{"compound": "ordered In0.5Al0.5P", "space_group": "P-4m2, No. 115", "system": "Na dopant on an In site (Na_In)", "method": "DFT-r2SCAN", "shortest Na–P separation, defect charge +1 [Å]": 2.73, "magnitude of the Na displacement from its lattice site for defect charge +1 [Å]": 0.62, "shortest Na–P separation, defect charge -1 [Å]": 2.63, "magnitude of the Na displacement from its lattice site for defect charge -1 [Å]": 0.05, "shortest Na–P separation, defect charge -2 [Å]": 2.61, "magnitude of the Na displacement from its lattice site for defect charge -2 [Å]": 0.01}